Task: estimate the SevenNet-l3i5 (machine-learned potential) result for Nb8Mn3Fe5 in Pm-3m.
Answer: energy of mixing from NbMn and NbFe in the Pm-3m structure -19.61 meV/atom, Poisson's ratio (Hill average) 0.411, longitudinal speed of sound in a polycrystal 5.361 km/s, transverse speed of sound in a polycrystal 2.082 km/s and elastic Debye temperature 289.0 K